Computed values

| crystal | symmetry | functional | G-modulus [GPa] | elastic modulus [GPa] | negative ratio of transverse to axial strain | density [g/cm^3] | bulk modulus (K) [GPa] | Ranganathan–Ostoja-Starzewski anisotropy index | expt. |
|---|---|---|---|---|---|---|---|---|---|
| Sc3Ru3AsP2 | P-62m | r²SCAN | 100 | 254 | 0.27 | 6.91 | 182 | 0.03 | - |
| Ba2GeS4 | P21/m | r²SCAN+rVV10 | 18.5 | 47.2 | 0.27 | 4.13 | 33.4 | 1.3 | Ba2GeS4 (orthorhombic, Pnma): density = 4.185 g/cm³ (calculated from X-ray cell) |
| Eu2GeSe4 | P21 | r²SCAN+rVV10 | 20.8 | 52.5 | 0.26 | 6.03 | 36.1 | 0.31 | density = 5.86 g/cm³ (α, monoclinic, powder, 296 K, calculated from X-ray cell) |
| intermetallic Zr2Rh5Ir | Pbam | r²SCAN | 128 | 326 | 0.27 | 12.1 | 240 | 0.42 | - |